First-principles data

According to r²SCAN + spin-orbit coupling, electrons in Rb2GeS3 in C2/m has a Seebeck coefficient at 900 K (doping 1e+18 per cm³) of -670 μV/K, a Seebeck coefficient at 900 K (doping 1e+19 per cm³) of -472 μV/K, a Seebeck coefficient at 900 K (doping 1e+20 per cm³) of -277 μV/K and a Seebeck coefficient at 900 K (doping 1e+21 per cm³) of -93 μV/K.

At the HSE06 + spin-orbit coupling level, free carriers (electrons) in ordered Mg0.5Hg0.5Se in Pmn21 shows a Seebeck coefficient at 900 K (doping 1e+18 per cm³) of -390 μV/K, a Seebeck coefficient at 900 K (doping 1e+19 per cm³) of -203 μV/K and a Seebeck coefficient at 900 K (doping 1e+20 per cm³) of -72 μV/K.